At the PBEsol + transition-state theory with r2SCAN vibrations level, Si1 Zr2 (#140) (0.2 at% Zr above stoichiometry) (remark: the same calculation in r2SCAN missed its lab check on diffusion in compounds; a lower path may exist) shows a local Arrhenius slope −kB ∂ln D/∂(1/T) at 300 °C for net-transport, non-tracer D of Zr within the basal plane of 5.16 eV, a log10[D_Zr (cm² s⁻¹)] for net mass transport, not tracer diffusion, at 100 °C, ⊥ c of -70.0, a log10[D_Zr (cm² s⁻¹)] for net mass transport, not tracer diffusion, at 300 °C, ⊥ c of -45.7 and a log10[D_Zr (cm² s⁻¹)] for net mass transport, not tracer diffusion, at 400 °C, ⊥ c of -38.9.
At the one-shot HSE06 on r2SCAN+rVV10 orbitals and geometries level, a free-standing rock-salt (Fm-3m) MgO(100) slab with 7 cation layers (3×3 cell, bare, doped with 1 Ca for Mg per 79 Å² cell, dopants in the outermost cation layer) (remark: the same calculation in r2SCAN+rVV10 missed its lab check) shows a segregation energy from the film's middle (negative if favorable) of -1.096 eV per Ca.
At the r2SCAN meta-GGA level, an O atom (bonded to 2 In and 1 Zn; to 2 In, 1 Ga and 1 Zn without the defect; 2.17 Å from the defect) at interstitial H (charge +1; as a hydroxyl; nearest metals Zn at 2.5 Å, Zn at 2.5 Å, In at 2.8 Å, In at 2.8 Å and Ga at 2.9 Å) in amorphous InGaZnO4 of low density (5.24 g/cm³) (remark: not checked against measurements; a learned potential made the glass; includes a lasting rearrangement of the glass; without the cell's charged background, about 0.2 eV higher per unit of positive charge; with the core hole its sign may differ) shows an initial-state O 1s core-level binding energy shift relative to the O average in the defect-free film of -0.12 eV and an initial-state ΔBE(O 1s) vs. the same atom without the defect of -0.71 eV.
At the optB88-vdW//rev-vdW-DF2 level, the reaction SiH2OC(CH3)(CHC(CH3)(O))* → acac* + SiH2* on Sc/Si-terminated ScSi(010) (axes c < a < b) (acac: acetylacetonate) (remark: not checked against measurements; the program warned about an electronic state) shows a ΔE_rxn (species adsorbed separately) of -0.38 eV.
According to rev-vdW-DF2, the reaction MoO2F2(g) + 2 NH3(g) → Mo(s) + N2(g) + 2 H2O(g) + 2 HF(g) (remark: this method missed its lab check, putting depositions too far uphill) has a ΔE_elec of reaction of 2.11 eV, a reaction free energy at 200 °C with each gas at 1 bar of 0.74 eV, a reaction free energy at 300 °C with each gas at 1 bar of 0.48 eV and a reaction free energy at 400 °C with each gas at 1 bar of 0.22 eV.
At the ωB97M-V//ωB97X-D3(BJ) level, gaseous FeOCl⁻ (anion of: chlorooxoiron) shows a lowest-energy spin multiplicity of 5.
According to B2GP-PLYP-D3(BJ)//ωB97X-D3(BJ), the gas-phase dissociative ionization e⁻ + C6F12O → i-C3F7 + CF3CF2CO⁺ + 2 e⁻ (parent molecule: perfluoro(2-methyl-3-pentanone)) (remark: this method's mean absolute error is over its lab check's limit) has a thermochemical threshold at 0 K of 11.67 eV.
According to RPBE, Ti lattice-matched in-plane to an Pd(111) substrate (remark: the same calculation in r2SCAN+rVV10 missed its lab check on wetting; the program warned about an electronic state; the slab's magnetism may be an artefact) has an energy per atom to bury the first monolayer beneath the top substrate layer of -1.21 eV.
According to PBE0-D3(BJ)//ωB97X-D3(BJ), the gas-phase protolysis Ir(C2H4)2Cp + HCOOH → Ir(C2H4)2(HCOO) + CpH (remark: the same calculation in ωB97M-V missed its lab check on transition metals' reaction enthalpies) has a ΔH of reaction at 298 K of 106.5 kJ/mol.
According to HSE06 on r2SCAN geometries, La2 O3 (#164) (A-type structure, in tension along [10-10], other stresses relaxed) (remark: the same calculation in r2SCAN missed its lab check) has an ideal strength in tension, estimated at the strain where the r2SCAN stress peaks of 12.5 GPa.
At the r2SCAN with HSE06 band edges level, Er on Ge's site in zinc-blende GeSi (remark: this method missed its lab check) shows a highest stable charge q of 1 e and a lowest value of q among the stable charge states of -1 e.
At the B2GP-PLYP-D3(BJ)//ωB97X-D3(BJ) level, dissociative electron attachment to gas-phase HfOBr2 yielding HfBr2⁻ + O (remark: not checked against measurements) shows a thermochemical threshold at 0 K of 6.00 eV.
At the r2SCAN+rVV10 level, rutile TiO2 with 2 Al for Ti and 1 O vacancy in 8 formula units (lowest arrangement found, (001) film at +2% biaxial strain, space group Cm) (remark: not checked against measurements) shows a strain energy E_strain relative to the zero-stress cell of 23.2 meV per formula unit and an average in-plane stress (tensile positive) of 5.7 GPa.
At the transition-state theory on PBE0-D3(BJ) level, the gas-phase reaction GeH3(NMe2) → GeH4 + MeN=CH2 (remark: not checked against measurements) shows a log10 of the high-pressure-limit unimolecular rate constant k∞ in s⁻¹ at 200 °C of -21.7, a log10 of the high-pressure-limit unimolecular rate constant k∞ in s⁻¹ at 300 °C of -15.6 and a log10 of the high-pressure-limit unimolecular rate constant k∞ in s⁻¹ at 400 °C of -11.3.
According to rev-vdW-DF2//r2SCAN+rVV10, the etch step (*Si)(*SiH)SiF2 + H2O(g) → (*SiH)SiF2(OH) + *SiH (H2O breaking the Si-Si back bond; once the site has reacted with 1 HF) on Si(110) surface with each topmost Si atom bonded to one H atom (1.25 nm² surface cell) (remark: not checked against measurements) has an adsorption energy of the pre-reaction complex (negative if exothermic) of -0.22 eV and a product energy minus the sum of the isolated reactant energies of -1.45 eV.
According to rev-vdW-DF2, the band of the in-plane vibration of H bonded to three Co (the higher in wavenumber of 2 such; one mode per cell) at the reacting site after the step EtSH → SEt* + H* (EtSH dissociates at a bond to H) on bare Co(0001) (0.8 nm² cell) (remark: such values missed their lab check in r2SCAN+rVV10; the product may have lower forms) has a harm. freq. of 885 cm-1.
According to r2SCAN+rVV10//rev-vdW-DF2, PFO on the (111) surface of iridium (remark: the same calculation in rev-vdW-DF2 missed its lab check) has a ΔE_form (ref. H2O(g), PH3(g), HF(g), H2(g)) of -2.97 eV.
At the rev-vdW-DF2 level, AlH2(hfac) adsorbed on Ru(0001) (hfac: hexafluoroacetylacetonate) (remark: some starts fell apart, so it may be short-lived) shows a smallest bond length between Al of the adsorbate and Ru of the surface of 2.65 Å, a smallest bond length between H of the adsorbate and Ru of the surface of 1.66 Å, a smallest bond length between O of the adsorbate and Ru of the surface of 2.10 Å, a smallest bond length between C of the adsorbate and Ru of the surface of 2.18 Å, a maximum Al-H bond length within the adsorbate of 2.00 Å and an intramolecular Al–O bond length of the adsorbed species of 1.86 Å.
According to HSE06 on r2SCAN geometries, a recoiling O atom in MgO (Fm-3m) (bonded to 6 Mg, 184-atom cell at 0 K, kicked along [-0.24 -0.73 1], 37° from pointing at a bonded neighbour, on a line that passes 0.7 Å from the O atom 2.9 Å ahead, one trajectory after a recoil of 24.8 eV) (remark: not checked against measurements) has a maximum potential energy along the trajectory relative to the perfect crystal of 19.05 eV.
At the LAK on r2SCAN geometries level, InGaZnO4 (space group R3m) doped with 3.1×10²¹ cm⁻³ Sn on 25% of the Ga sites (periodically doped crystal, Ga and Zn segregated by layer, neutral dopants, cell held at the pristine r2SCAN size and shape, no spin-orbit interaction) (remark: the same calculation in HSE06 missed its lab check) shows an electron optical mass of 0.676 m0 and an unscreened plasma energy ħω_p of 2.50 eV.
According to ωB97M-V//ωB97X-D3(BJ), the product complex that precedes separation into SiCl2(CH2CH2CH3) and SiCl(OSiH3)3 in the vapor-phase SiCl3(CH2CH2CH3) + Si(OSiH3)3 reaction (doublet; second reactant: a molecular model of an E′ centre, which is a threefold Si with an unpaired electron; surface modeled: silica) (remark: not checked against measurements) has a relative enthalpy ΔH at 298 K (isolated reactants taken as zero) of -54.3 kJ/mol.
According to r2SCAN+rVV10//rev-vdW-DF2, SiI2N(CH3)2 adsorbed on Si-terminated hexagonal MoSi2(10-11) (remark: the same calculation in rev-vdW-DF2 missed its lab check) has a formation energy with gas-phase CH4, NH3, SiH4, HI and H2 molecules as reference of -1.44 eV.
At the r2SCAN+rVV10//rev-vdW-DF2 level, N–Si bond cleavage in SiN* to form N* and Si* on Ni-terminated δ-Ni2Si(100) (axis convention b < a < c) (remark: the same calculation in rev-vdW-DF2 missed its lab check) shows an activation barrier relative to the adsorbed reactant of 1.04 eV.
At the RPBE on r2SCAN geometries level, Pt solute in Hf1 N1 (#225) (rich limits from the elemental reference phases or the onset of spontaneous vacancy formation, neglecting secondary compound phases) (remark: not checked against measurements) shows an equilibrium activation energy for diffusion by the interstitial mechanism, relative to its most stable site (Hf-rich limit) of 7.63 eV and an equilibrium activation energy for diffusion by the interstitial mechanism, relative to its most stable site (N-rich limit) of 7.14 eV.
According to r2SCAN meta-GGA, a Zn atom (bonded to 4 O at 1.91 to 2.06 Å) (the lower in coupling of 2 such) in amorphous indium zinc oxide with an atomic In:Zn ratio of 1:3 (defect-free quenched configuration #4) (remark: such values missed their lab check; a learned potential made the glass) has a QCC C_Q for Zn-67 of -16.4 MHz and a ηQ of 0.86.
According to ωB97M-V//ωB97X-D3(BJ), the ionizing electron–CuCl(N2) collision in the gas phase that yields the CuCl cation, a neutral N2 fragment and 2 free electrons (remark: not checked against measurements; unsure, as CCSD(T) disagrees) has a thermochemical threshold at 0 K of 10.99 eV.
At the r2SCAN meta-GGA level, Si-rich a-SiN:H (13% H) containing one added Cu atom (charge state +1, averaged over the lowest-energy site in each cell) (remark: the glass is a bond-switching model) shows a total magnetization of 0 μ_B.
According to RPBE//rev-vdW-DF2, the elementary step CCHCHCHCHCO* + * → CHCHCHCHC* + CO* on Rh(111) has an activation barrier relative to the adsorbed reactant of 0.62 eV.
According to BEEF-vdW on rev-vdW-DF2 geometries, an ordered monolayer of the thiol C6H6S (R-SH → RS* + H*, R = phenyl, H* on a surface anion) on bare monoclinic ZrO2(-111) (2.25 molecules per nm², 1 per cell) (remark: this kind of calculation missed its lab check; such changes were mostly too negative) has a work function change upon coating (vacuum level shift, no band bending) of -0.43 eV.
According to transition-state theory on optB88-vdW//r2SCAN+rVV10, the reaction C3H9OSi* + H2 → C3H10OSi + H* at a full inhibitor layer of (diethylamino)trimethylsilane (bound by SiMe3(NEt2) + H* → SiC3H9* + C4H11N; 2.7 per nm²) on a-Al2O3 with a surface OH coverage of 7.2 per nm² (1.11 nm² supercell, gas pressure 10 Pa) (remark: r2SCAN+rVV10 missed its lab check on layers' densities and losses; one patch of a glass that a learned potential made; the slab has a lower form) has an Arrhenius activation energy of the reaction from the adsorbed state at 250 °C of 1.77 eV, a log10 of the surface reaction rate constant relative to the adsorbed state, k in s⁻¹, T = 250 °C of -6.8, a log10 kr (reverse reaction, kr in s⁻¹) at 250 °C of 7.7, an Arrhenius-form activation energy for release of the gaseous product from the surface at 250 °C of 1.22 eV, a log10 of the desorption rate constant of the gaseous product in s⁻¹ at 250 °C of 6.6 and a log10 of the reactive sticking probability at 250 °C of -20.8.
According to r2SCAN on r2SCAN+rVV10 geometries, a surface N atom (bonded to H and 2 Si, and to Al of the adsorbate; 1.0 Å below the adsorbate-free surface's top heavy atom) beside intact adsorbed AlEt3 on amorphous Si3N4 with 4.3 NH2 and 4.3 NH per nm² (coverage 0.86 per nm²) (remark: one small patch, and a learned potential made the glass; the surface is metastable, as it has a lower form) has a ground-state partial charge on N from Bader analysis of -2.04 e and a Bader atomic charge q(N) in the core-hole final state, hole charge counted of -1.65 e.
According to r2SCAN+rVV10, Al_2 cluster on monolayer WS2 (putative global minimum, unreacted with the surface) (remark: this method missed its lab check) has a cluster binding energy per atom vs. separated adatoms on the surface (positive = bound) of 0.37 eV, a ΔE for detaching one adatom to infinite separation on the surface of 0.74 eV, an E_form per atom (vs. bulk metal) of 2.27 eV and a per-atom atomization energy of the supported cluster, to free atoms and the bare surface of 1.46 eV.